{"compound": "Mg₂ZnS₃", "space_group": "Cc", "system": "As replacing S (As_S)", "method": "the study of a defect (r2SCAN, against HSE06's band edges)", "E_form (mid-gap Fermi level, growth conditions favoring the defect) [eV]": 1.42}